We ran r2SCAN on CuGeSiP3 (Cm) and found that its solar absorptance at zero transmittance is 61 %, its T_lum (film thickness 10 nm) is 32 %, its width of the photon-energy range with hyperbolic dispersion is 0.00 eV and its mean ε2 over 800–2500 nm (interband only, no Drude term) is 1.4. We ran HSE06 on Cs6TaP4 (P6_3mc, No. 186) and found that its largest sphere-integrated P moment magnitude is 0.17 μ_B. We ran r2SCAN on Y10Ga3Sb3 (P-62m) and found that its formation energy from the elements is -0.87 eV/atom. When Ra2La2MgTi3O12 (R-3m, No. 166) is calculated with r2SCAN, the m_e* in the ab plane is 1.3 m₀ and the electron effective mass along [001] is 1.7 m₀. We ran r2SCAN on Pt2Sn3 (P6_3/mmc, No. 194) and found that its C11 is 165 GPa, its C12 is 110 GPa, its C13 is 78.6 GPa, its C33 is 207 GPa and its C44 is 33.4 GPa. When Sc2PtAg (P4/mmm, No. 123) is calculated with r2SCAN, the volume-specific absorption cross-section σ_abs/V of a small sphere in H₂O (400–700 nm) is 29 μm²/μm³ and the volume-specific absorption cross-section σ_abs/V of a small sphere in H₂O (700–1350 nm) is 7.5 μm²/μm³. We ran r2SCAN on ScTi2Sn (Cmcm) and found that its Sc 3d projected DOS at the Fermi level (states/eV per Sc atom) is 1.21, its Ti 3d projected DOS at the Fermi level (states/eV per Ti atom) is 0.52, its Sn 5s projected DOS at the Fermi level (states/eV per Sn atom) is 0.004 and its Sn 5p projected DOS at the Fermi level (states/eV per Sn atom) is 0.085. When Mg3Ag3Al2 (Immm, No. 71) is calculated with r2SCAN, the average volume per atom is 17.7 Å³/atom. We ran r2SCAN+rVV10 on LaI (P63/mmc) and found that its shear modulus is 34.2 GPa, its Young modulus is 82.9 GPa, its lateral contraction ratio ν is 0.21, its mass density is 6.73 g/cm3, its bulk modulus −V(∂P/∂V) is 47.9 GPa and its elastic anisotropy (universal index) is 0.41. When Gd2Ir3Al9 (Cmcm, No. 63) is calculated with r2SCAN, the Ir–Al nearest-neighbor distance is 2.55 angstrom and the Gd–Al nearest-neighbor distance is 3.05 angstrom. We ran r2SCAN on KEuPd4 (F-43m) and found that its volume-specific absorption cross-section σ_abs/V of a small sphere in H₂O (400–700 nm) is 20 μm²/μm³ and its volume-specific absorption cross-section σ_abs/V of a small sphere in H₂O (700–1350 nm) is 5.1 μm²/μm³. When Lu2FeGa8 (P4/mmm) is calculated with r2SCAN, the electric field gradient V_zz at Lu is -1.59 ×10²¹ V/m², the (V_xx − V_yy)/V_zz at the Lu site is 0.00, the magnitude of C_Q(Lu) is 134 MHz, the Lu NQR frequency ν_NQR (highest line) is 28.7 MHz, the electric field gradient V_zz at Fe is 1.39 ×10²¹ V/m² and the (V_xx − V_yy)/V_zz at the Fe site is 0.00. When Tb3Os (Pnma, No. 62) is calculated with r2SCAN, the unscreened intraband plasma energy is 2.10 eV, the lowest plasmon energy is 13.06 eV, the solar absorptance at zero transmittance is 44 %, the T_lum (film thickness 10 nm) is 22 %, the width of the photon-energy range with hyperbolic dispersion is 0.00 eV and the mean ε2 over 800–2500 nm (interband only, no Drude term) is 38. We ran r2SCAN on Ca2LaRhPt2Pb3 (Amm2, No. 38) and found that its average volume per atom is 23.5 Å³/atom. When SrCaNi(PO4)2 (P-1, No. 2) is calculated with r2SCAN+U, the DOS effective mass m_d* of the conduction band is 19 m₀, the electron effective density of states (Nc) at 300 K is 2e+21 cm⁻³, the gap to the next-higher conduction band in the same spin channel is 0.11 eV, the hole effective mass m_h* is 12 m₀, the hole density-of-states effective mass is 9.6 m₀ and the valence band effective density of states N_v at 300 K is 7.5e+20 cm⁻³. When SiO2 (P6_322, No. 182) is calculated with r2SCAN, the Si 3p orbital occupancy per atom is 0.9, the VBM-referenced center of mass of the occupied Si 3p partial DOS is -4.73 eV, the O 2p orbital occupancy per atom is 5.2 and the VBM-referenced center of mass of the occupied O 2p partial DOS is -2.84 eV.